FeRhPdGa in F-43m, cubic was studied in r2SCAN, where its energy of formation equals -0.4 eV per atom.
WFeIr6 in P4/mmm, tetragonal was studied in HSE06, where its energy of formation equals -0.4 eV per atom.
HfIrCuIn in F-43m, cubic was studied in WC, where its energy of formation equals -0.4 eV per atom.
LaAlS3 in R-3c, rhombohedral was studied in HSE06, where its energy of formation equals -1.7 eV per atom.
TaMo2O8 in P-3m1, trigonal was studied in rev-vdW-DF2, where its energy of formation equals -2.3 eV per atom.
V3Pt5 in Cmmm, orthorhombic was studied in r2SCAN, where its energy of formation equals -0.5 eV per atom.
Rb2TeCl4Br2 in I4/mmm was studied in r2SCAN, where its energy of formation equals -1.4 eV per atom.
Au2HfS2Se in C2/m, monoclinic was studied in PET-OMAD-S (machine-learned potential), where its energy of formation equals -0.6 eV per atom.
When HgF (I4/mmm) is measured, the formation enthalpy is -485 kJ/mol for Hg2F2, or -1.26 eV/atom (298 K). Within RPA@r2SCAN, HgF in I4/mmm is found to have an energy of formation of -1.2 eV per atom.
Within rev-vdW-DF2, NiNO2F6 in Cmmm, orthorhombic is found to have an energy of formation of -1.0 eV per atom.
Within SevenNet-0 (machine-learned potential), YSi2 in P6/mmm is found to have an energy of formation of -0.5 eV per atom.
Ge7Si2C3 in Cm was studied in MACE-MPA-0 (machine-learned potential), where its energy of formation equals 0.4 eV per atom.